Simulation summary

[DFT (r2SCAN)] tetragonal Y2Mg2Ag (space group I4/mmm): mean Bader effective charge Q_B of Y = 1.33 e, mean Bader effective charge Q_B of Mg = -0.43 e, mean Bader effective charge Q_B of Ag = -1.79 e
[r2SCAN+rVV10] rhombohedral Rb4CePm3S8 (space group R-3m): mean Bader effective charge Q_B of Rb = 0.80 e, mean Bader effective charge Q_B of Ce = 1.88 e, mean Bader effective charge Q_B of Pm = 1.96 e, mean Bader effective charge Q_B of S = -1.37 e
[DFT (r2SCAN)] NaTiSn(PO4)3 (space group R3c): mean Bader effective charge Q_B of Na = 0.91 e, mean Bader effective charge Q_B of Ti = 2.48 e, mean Bader effective charge Q_B of Sn = 2.80 e, mean Bader effective charge Q_B of P = 3.92 e, mean Bader effective charge Q_B of O = -1.50 e
[DFT (r2SCAN)] Ba6Rh2Au (space group P-31m): mean Bader effective charge Q_B of Ba = 0.88 e, mean Bader effective charge Q_B of Rh = -1.84 e, mean Bader effective charge Q_B of Au = -1.49 e
[DFT (r2SCAN)] tetragonal SrPuGe (space group P4/nmm): mean Bader effective charge Q_B of Sr = 1.29 e, mean Bader effective charge Q_B of Pu = 0.60 e, mean Bader effective charge Q_B of Ge = -1.89 e
[DFT (r2SCAN)] orthorhombic CaScF5 (space group Immm): mean Bader effective charge Q_B of Ca = 1.72 e, mean Bader effective charge Q_B of Sc = 2.26 e, mean Bader effective charge Q_B of F = -0.80 e
[r2SCAN+rVV10] monoclinic LiPbCeSe3 (space group P2_1/m): mean Bader effective charge Q_B of Li = 0.87 e, mean Bader effective charge Q_B of Pb = 0.96 e, mean Bader effective charge Q_B of Ce = 1.81 e, mean Bader effective charge Q_B of Se = -1.21 e
[DFT (r2SCAN)] orthorhombic Na2PdAuIn4 (space group Amm2): mean Bader effective charge Q_B of Na = 0.81 e, mean Bader effective charge Q_B of Pd = -0.98 e, mean Bader effective charge Q_B of Au = -1.17 e, mean Bader effective charge Q_B of In = 0.13 e
[DFT (r2SCAN)] hexagonal Ba5In5Si (space group P-6m2): mean Bader effective charge Q_B of Ba = 1.12 e, mean Bader effective charge Q_B of In = -0.69 e, mean Bader effective charge Q_B of Si = -2.14 e
[r2SCAN+rVV10] Tl3Pu2TiTe6 (space group C2/m): mean Bader effective charge Q_B of Tl = 0.48 e, mean Bader effective charge Q_B of Pu = 1.56 e, mean Bader effective charge Q_B of Ti = 1.47 e, mean Bader effective charge Q_B of Te = -1.00 e
[DFT (r2SCAN)] half-Heusler HfRuSb: mean Bader effective charge Q_B of Hf = 1.63 e, mean Bader effective charge Q_B of Ru = -1.32 e, mean Bader effective charge Q_B of Sb = -0.30 e
[r2SCAN+U+rVV10] Co(HSeO3)2·2H2O (space group P21/c): mean Bader effective charge Q_B of Co = 1.47 e, mean Bader effective charge Q_B of H = 0.64 e, mean Bader effective charge Q_B of Se = 2.08 e, mean Bader effective charge Q_B of O = -1.18 e
[r2SCAN+rVV10] triclinic C17H10N2O4 (space group P-1): mean Bader effective charge Q_B of C = 0.37 e, mean Bader effective charge Q_B of H = 0.10 e, mean Bader effective charge Q_B of O = -1.20 e, mean Bader effective charge Q_B of N = -1.27 e
[DFT (r2SCAN)] Hf6Ni2N (space group C2/m): mean Bader effective charge Q_B of Hf = 1.01 e, mean Bader effective charge Q_B of Ni = -2.04 e, mean Bader effective charge Q_B of N = -1.99 e
[DFT (r2SCAN)] hexagonal vanadium monosulfide (space group P6_3/mmc): mean Bader effective charge Q_B of V = 1.30 e, mean Bader effective charge Q_B of S = -1.30 e
[DFT (r2SCAN)] orthorhombic tantalum(V) oxide (space group Pmmn): mean Bader effective charge Q_B of Ta = 3.07 e, mean Bader effective charge Q_B of O = -1.23 e
[DFT (r2SCAN)] Ca2AuSn (space group P4/mmm): mean Bader effective charge Q_B of Ca = 1.37 e, mean Bader effective charge Q_B of Au = -1.30 e, mean Bader effective charge Q_B of Sn = -1.44 e
[DFT (r2SCAN)] La3Rh4Ge2 (space group C2/m): mean Bader effective charge Q_B of La = 1.48 e, mean Bader effective charge Q_B of Rh = -0.98 e, mean Bader effective charge Q_B of Ge = -0.26 e
[DFT (r2SCAN)] tetragonal Ti2MoCu (space group P4/mmm): mean Bader effective charge Q_B of Ti = 1.15 e, mean Bader effective charge Q_B of Mo = -1.17 e, mean Bader effective charge Q_B of Cu = -1.13 e
[DFT (r2SCAN)] hexagonal Th2NbB6C3 (space group P6/mmm): mean Bader effective charge Q_B of Th = 2.14 e, mean Bader effective charge Q_B of Nb = 1.37 e, mean Bader effective charge Q_B of B = 0.24 e, mean Bader effective charge Q_B of C = -2.37 e
[DFT (r2SCAN)] orthorhombic KBeMnS3 (space group Cmcm): mean Bader effective charge Q_B of K = 0.84 e, mean Bader effective charge Q_B of Be = 1.67 e, mean Bader effective charge Q_B of Mn = 1.36 e, mean Bader effective charge Q_B of S = -1.29 e
[DFT (r2SCAN)] tetragonal Ag9Zn2In (space group P4/mmm): mean Bader effective charge Q_B of Ag = -0.12 e, mean Bader effective charge Q_B of Zn = 0.32 e, mean Bader effective charge Q_B of In = 0.44 e
[DFT (r2SCAN)] SrAgZn (space group P-6m2): mean Bader effective charge Q_B of Sr = 1.37 e, mean Bader effective charge Q_B of Ag = -0.94 e, mean Bader effective charge Q_B of Zn = -0.44 e
[DFT (r2SCAN)] Sr5Si6 (space group Cmmm): mean Bader effective charge Q_B of Sr = 1.29 e, mean Bader effective charge Q_B of Si = -1.07 e
[DFT (r2SCAN)] Ag3ClF3 (space group P-1): mean Bader effective charge Q_B of Ag = 0.88 e, mean Bader effective charge Q_B of Cl = -0.51 e, mean Bader effective charge Q_B of F = -0.71 e
[DFT (r2SCAN)] tetragonal Sr2Rh4ZnGe3 (space group P-4m2): mean Bader effective charge Q_B of Sr = 1.39 e, mean Bader effective charge Q_B of Rh = -0.77 e, mean Bader effective charge Q_B of Zn = 0.26 e, mean Bader effective charge Q_B of Ge = 0.01 e
[DFT (r2SCAN)] monoclinic Cu11In9 (space group P2/m): mean Bader effective charge Q_B of Cu = -0.23 e, mean Bader effective charge Q_B of In = 0.28 e
[DFT (r2SCAN)] triclinic AgBiVO5 (space group P-1): mean Bader effective charge Q_B of Ag = 1.08 e, mean Bader effective charge Q_B of Bi = 1.98 e, mean Bader effective charge Q_B of V = 2.24 e, mean Bader effective charge Q_B of O = -1.06 e
[r2SCAN+rVV10] tetragonal Cs4GeSe4 (space group P4_2/nmc): mean Bader effective charge Q_B of Cs = 0.78 e, mean Bader effective charge Q_B of Ge = 1.01 e, mean Bader effective charge Q_B of Se = -1.04 e
[DFT (r2SCAN)] K2Cm2Ti3O10 (space group I4/mmm): mean Bader effective charge Q_B of K = 0.84 e, average QTAIM charge on Cm = 2.17 e, mean Bader effective charge Q_B of Ti = 2.31 e, mean Bader effective charge Q_B of O = -1.29 e
[r2SCAN+rVV10] AgPb5Cl12 (space group C2/m): mean Bader effective charge Q_B of Ag = 0.86 e, mean Bader effective charge Q_B of Pb = 1.33 e, mean Bader effective charge Q_B of Cl = -0.63 e
[DFT (r2SCAN)] tetragonal Mn2AlSi (space group I4/mmm): mean Bader effective charge Q_B of Mn = -0.06 e, mean Bader effective charge Q_B of Al = 1.46 e, mean Bader effective charge Q_B of Si = -1.34 e